Simulation summary

formula, space group, method, result
HfSi2O6, C2, DFT (r2SCAN), B0 25 GPa
Ta7CrFe8Sb8, "F-43m, No. 216", DFT (r2SCAN), ρ_calc 11.01 g cm⁻³; signed distance to the hull of all other phases (positive above) 52 meV atom⁻¹; cohesive energy Ec 5.00 eV/atom; N(EF) 0.35 per eV per atom